Computed values

Zr2ZnAl in Pmmm / r2SCAN+D3(BJ)-ATM+SOC / formation energy from the elements: -0.39 eV per atom